Compound, Symmetry, Theory, Result
LiCu3SiS4, "Pnma, #62", r²SCAN+rVV10, energy relative to competing phases 47 meV atom⁻¹
beta-SnWO4, -, r2SCAN, ρ 6.09 g cm⁻³; energy relative to competing phases 30 meV atom⁻¹; atomisation energy per atom 5.74 eV per atom